DFT results

## 3C-SiC [F-43m], pair made of N on the C site and a C-on-Si antisite defect, 3C polytype, charge 0, C3v symmetry, atom: the defect's C, with 3 C as neighbours
r²SCAN results
on-site force constant along the stiffest axis (all other atoms fixed): 27.1 eV/Å²
self-force constant along the middle principal axis with the rest of the lattice frozen: 26.9 eV/Å²
on-site force constant along the softest direction (all other atoms fixed): 10.6 eV/Å²